## monoclinic HfO2 [P2_1/c], (Zr_Hf + Zr_Hf) complex, charge -1, spin 1/2, about C1 symmetry, nucleus: Hf with 7 O at 2.04 to 2.26 Å, 3.56 Å from the atom with the most spin
PBEsol on HSE06 geometries results
remark: hardly checked against measurements for such a metal; the isotropic part lacks core polarization
¹⁷⁷Hf isotropic hyperfine parameter a_iso: 7.86 MHz
¹⁷⁷Hf dipolar HFC A_dip (A∥ = A_iso + 2A_dip): -0.37 MHz